First-principles data

## AlBe<sub>2</sub>SbTe<sub>2</sub> [Pmmm], (101) surface
r²SCAN+rVV10 results
surface formation energy: 0.31 J/m2

## AuLa<sub>15</sub>O<sub>24</sub> [I4/m]
HSEsol results
atomic volume: 16.5 Å³ per atom

## Bi<sub>2</sub>MoO<sub>6</sub> [C2]
r²SCAN+D4 results
exfoliation energy per unit area: 43.4 meV Å⁻²
exfoliation energy excluding the vdW contribution: 28.9 meV Å⁻²

## BeCuO<sub>2</sub> [P4<sub>2</sub>/mmc], (100) surface
r²SCAN+U results
remark: may be polar
surface formation energy: 1.55 J/m2

## Cr<sub>2</sub>S<sub>7</sub>Ta<sub>2</sub> [P3]
r²SCAN results
heat of formation: -1.06 eV atom⁻¹

## N<sub>3</sub>O<sub>13</sub>Ta<sub>7</sub> [R3m], (10-11) surface
r²SCAN results
remark: perhaps lowered by a distortion
surface formation energy: 0.57 J/m2

## Ba<sub>2</sub>GeN<sub>2</sub> [P4<sub>2</sub>/mbc], (110) surface
r²SCAN results
surface formation energy: 0.48 J/m2

## GaTi2VO8 [Cmce]
HSE06 results
calculated lowest direct bandgap: 2.47 eV
bandgap calculated with spin–orbit coupling (SOC): 2.43 eV

## As<sub>8</sub>Hf<sub>4</sub>O<sub>27</sub> [P2<sub>1</sub>]
r²SCAN results
magnetic moment: 0.00 μB per atom

## Fe<sub>7</sub>InS<sub>32</sub>Sc<sub>15</sub>Sr [R3m]
r²SCAN results
bulk modulus: 77 GPa

## F<sub>3</sub>Hf [Pnma]
HSE06 results
calculated bandgap: 2.30 eV

## Bi<sub>2</sub>Li<sub>8</sub>O<sub>12</sub>PbZn [P2]
r²SCAN results
theoretical density: 6.37 g/cm3
cohesive energy of the solid: 3.95 eV atom⁻¹

## LiO<sub>7</sub>P<sub>2</sub>Rh [P2<sub>1</sub>]
r²SCAN+D4 results
bulk modulus: 82 GPa

## Mo2Tc2C3 [P-6m2], (10-10) surface
r²SCAN results
surface formation energy: 3.37 J/m2

## O<sub>32</sub>PtTi<sub>15</sub> [Fmmm]
r²SCAN results
atomic volume: 10.4 Å³ per atom

## GaPt<sub>2</sub>Se<sub>6</sub> [C2/m]
r²SCAN+D4 results
magnetic moment: 0.00 μB per atom

## Au<sub>9</sub>Hf [C2/m], (20-1) surface
r²SCAN results
work function Φ: 4.96 eV

## ZrMnP [Pnma]
r²SCAN results
heat of formation: -1.10 eV atom⁻¹

## Ga<sub>33</sub>O<sub>47</sub> [Pm]
r²SCAN results
magnetic moment: 0.00 μB per atom

## NaLaTi2O6 [Cmmm]
r²SCAN results
atomic volume: 11.6 Å³ per atom

## o-O<sub>5</sub>P<sub>2</sub>
r²SCAN results
theoretical density: 2.66 g/cm3
decomposition energy (negative if stable): 7 meV/atom
cohesive energy of the solid: 5.11 eV atom⁻¹
experiment: density = 2.737 g/cm³ (R (orthorhombic), 300 K, pycnometry); O5P2 (phase not stated): cohesive energy = 3385.8 kJ/mol (atomization enthalpy from thermochemical formation enthalpies)

## GeMgPt [P-62m], (11-21) surface
r²SCAN results
surface formation energy: 0.98 J/m2

## T′-CuLa<sub>2</sub>O<sub>4</sub> [I4/mmm]
r²SCAN results
theoretical density: 6.69 g/cm3
decomposition energy (negative if stable): -7 meV/atom
cohesive energy of the solid: 6.18 eV atom⁻¹
experiment: CuLa2O4 (Cmce): density = 7.03 g/cm³ (single crystal, annealed in N2)

## BiPt<sub>5</sub>Sn [I4/mmm], (001) surface
RPBE results
remark: on (001), nearest to Pt
E<sub>a</sub>(O<sub>2</sub>(g) dissociative adsorption, RPBE): 0.36 eV
dissociation barrier of adsorbed O<sub>2</sub> (RPBE): 0.44 eV
RPBE energy of the O<sub>2</sub> dissociation transition state relative to the gas-phase molecule and clean surface: 0.36 eV
DFT-RPBE energy of side-by-side O<sub>2</sub> dissociation products: -1.31 eV